Hole carriers in monoclinic AlCdCuTe3 (space group Cm) was studied in r2SCAN+SOC (remark: The undoped crystal's own electrons and holes change the coefficient by 10 μV/K or more up to 10¹⁸ per cm³ at 900 K, and the second set's often at heavier doping and lower temperature too. Those values hang on the gap, and on giving electrons and holes the same relaxation time. r2SCAN usually makes a gap too narrow. HSE06 gives these bands a gap of 1.36 eV), where its highest power factor over relaxation time (300 K) equals 6.6 ×10¹⁰ W/(m K² s), its highest power factor over relaxation time (600 K) equals 18 ×10¹⁰ W/(m K² s) and its highest power factor over relaxation time (900 K) equals 30 ×10¹⁰ W/(m K² s).

Conduction-band electrons in cubic Mg4P6N12Te (space group I-43m) was studied in r2SCAN+SOC, where its highest power factor over relaxation time (with a coefficient of at least 100 microvolt per K, 300 K) equals 7.3 ×10¹⁰ W/(m K² s) and its highest power factor over relaxation time (with a coefficient of at least 100 microvolt per K, 600 K) equals 25 ×10¹⁰ W/(m K² s).

Hole carriers in monoclinic NiBaN3 (space group C2/m) was studied in r2SCAN+SOC (remark: The undoped crystal's own electrons and holes change the coefficient by 10 μV/K or more up to 10¹⁹ per cm³ at 600 K and up to 10²⁰ at 900 K, and the second set's often at heavier doping and lower temperature too. Those values, of which some even have their sign reversed, hang on the gap, and on giving electrons and holes the same relaxation time. r2SCAN usually makes a gap too narrow. HSE06 gives these bands a gap of 1.66 eV; The holes are so heavy that they may hop rather than move in bands, which the calculation assumes), where its highest power factor over relaxation time (300 K) equals 11 ×10¹⁰ W/(m K² s), its highest power factor over relaxation time (600 K) equals 10 ×10¹⁰ W/(m K² s) and its highest power factor over relaxation time (900 K) equals 9.2 ×10¹⁰ W/(m K² s).

Electrons in Ca2Sb2O2Se3 (space group C2/m) was studied in HSE06+SOC, where its highest power factor over relaxation time (300 K) equals 19 ×10¹⁰ W/(m K² s), its highest power factor over relaxation time (600 K) equals 54 ×10¹⁰ W/(m K² s) and its highest power factor over relaxation time (900 K) equals 84 ×10¹⁰ W/(m K² s).